[RPBE//rev-vdW-DF2] reaction RuO(dmbd)* → Ru(dmbd)* + O* on Ru(10-11), dmbd: 2,3-dimethylbutadiene (remark: this method puts whole depositions too far uphill): ΔE of reaction with adsorbates at infinite separation = -0.34 eV
[rev-vdW-DF2] clean molybdenum (110) surface, ordered monolayer of the alcohol C18H38O (R-OH → RO* + ½ H2, R = octadecyl), areal density 4.77 nm⁻², 1-molecule supercell (remark: not checked against measurements): energy change per molecule on reaction of the gas with the uncoated surface (negative if energy is released) = -3.11 eV, energy change per unit area on reaction of the gas with the uncoated surface (negative if energy is released) = -14.8 eV/nm², bare-surface work function Φ_0 = 4.82 eV
[LAK ΔSCF on r2SCAN geometries] amorphous In-Zn-O with In:Zn = 2:1, O atom (neighbours Zn at 1.95 Å (which has 4 O), In at 2.09 Å (6 O), In at 2.11 Å (6 O)), no defects, quench #2 (remark: not checked against measurements; a learned potential made the glass): core-electron binding energy shift ΔCEBE of O 1s from the O mean in the defect-free film = -0.53 eV
[r2SCAN+rVV10] initially clean Ge(100)-p(2×2) with buckled dimers after adsorption of 3.1 O atoms per nm², removal of one surface atom as Ge(g), 1.28 nm² slab cell (remark: not checked against measurements; a rebuilt layer, which a real surface needn't reach; an upper bound): lowest removal energy found among the sites, with any ligands supplied by the surface = 4.39 eV
[HSE06 on r2SCAN+rVV10 geometries] isolated slab with 6 metal-atom layers built from bulk P21/c Hf0.5Zr0.5O2 in the (001) orientation, alternating Hf/Zr layers, coverage of 3 H2O per 27 Å² surface cell on each side (remark: this method missed its lab check; some molecules are loosely bound and turn easily; sensitive to the arrangement of H; the k-mesh can miss a band edge): ionisation energy from the bulk band edge (face with the higher vacuum level) = 6.66 eV, bulk-referenced IP of the surface with the lower vacuum energy = 6.42 eV
[DFT (LDA)] Y-doped polar orthorhombic HfO2 (Pca2₁) with Y on 12.5% of cation sites and charge-compensating vacancies on 3.12% of O sites, biaxially strained (0%) (001) film, one Hf28Y4O62 special quasi-random supercell, monodomain state, direction 1 the long axis and direction 3 the polar axis, with P measured from fluorite (remark: not checked against measurements): elastic modulus C11 = 363 GPa, elastic modulus C22 = 395 GPa, elastic modulus C33 = 397 GPa, elastic modulus C23 = 141 GPa, elastic modulus C13 = 132 GPa, elastic modulus C12 = 160 GPa
[optB88-vdW//rev-vdW-DF2] HfSi(210) slab (bulk axes b < c < a) with a layer of N adatoms on its Si-terminated surface, slab cell with a surface area of 1.07 nm² (remark: not checked against measurements): average formation energy per adsorbate with respect to N2 gas, 0.9 adsorbates/nm² = -1.37 eV, average formation energy per adsorbate with respect to N2 gas, 3.7 adsorbates/nm² = -1.34 eV, average formation energy per adsorbate with respect to N2 gas, 5.6 adsorbates/nm² = -1.30 eV, average formation energy per adsorbate with respect to N2 gas, 7.5 adsorbates/nm² = -1.29 eV
[PBE0-D3(BJ)/SMD//B3LYP-D4] the aqueous cleavage of the Ga-P bond of Ga(OH)2(H2O)-PH2 (a cluster model of GaP) by water (helped by NH3), 3 further explicit waters, etchant at 1 mol/L, hydrolysis (remark: this method missed its lab check; includes the metal's uptake of water; the metal may hold too few waters): G_rel of the reactant complex (RC) at 25 °C, with the infinitely separated reactants set to zero = -32.5 kJ mol⁻¹, TS1 Gibbs energy minus the sum of the isolated reactant Gibbs energies (H transfer, T = 25 °C) = 41.6 kJ mol⁻¹, Gibbs energy of the reaction intermediate referenced to the infinitely separated reactants (bond still intact, nothing newly coordinated to the metal except water, 25 °C) = 8.4 kJ mol⁻¹, ΔG_PC relative to isolated reactants (T = 25 °C) = -24.6 kJ mol⁻¹
[RPBE//r2SCAN+rVV10] rearranged form of fluorinated monoclinic HfO2(-111), with F, after replacing 1.5 O per nm² by 2 F each, reaction O(surface) + 2 HF(g) → 2 F(surface) + H2O(g), 1.31 nm² cell (remark: not checked against measurements; a rebuilt layer, which a real surface needn't reach): average reaction energy from zero to this coverage = -1.21 eV, incremental reaction energy, averaged from 0.8 per nm² up to this coverage = -1.34 eV
[DFT (r2SCAN)] molybdenum silicide (MoSi2) (space group I4/mmm, no. 139), freestanding 0.59 nm thick membrane with (101) surface orientation, made, 6 atomic planes, both surfaces ending in Si 0.99 Å above the adjacent Mo plane as cut: relaxed interlayer spacing d_1,2 (layers numbered from the top) = 0.839 angstrom, relaxed interlayer spacing d_2,3 (layers numbered from the top) = 0.951 angstrom, relaxed interlayer spacing d_3,4 (layers numbered from the top) = 0.964 angstrom
[HSE06 on r2SCAN geometries] 3C-SiC:Bi (F-43m, [Bi] = 1.8×10²¹ cm⁻³, 3.7% of Si sites), non-SOC calculation, ordered array of neutral impurities, host at its undoped r2SCAN lattice constants (remark: not checked against measurements): impurity potential seen by electrons 0.89 eV from E_C at a crystal momentum transfer of 0.96 Å⁻¹ (rms matrix element × V_cell) = 2 eV Å³
[hybrid DFT (HSE06)] O-site F dopant in amorphous InGaZnO (In/Ga/Zn = 3/1/2), O site, d(O–Zn) = 1.96, 2.05 Å and d(O–In) = 2.11, 2.31 Å in the pristine structure (remark: a learned potential made the glass; not checked against measurements; one site in one model): (+1/-1) level's depth below the conduction band minimum = -0.93 eV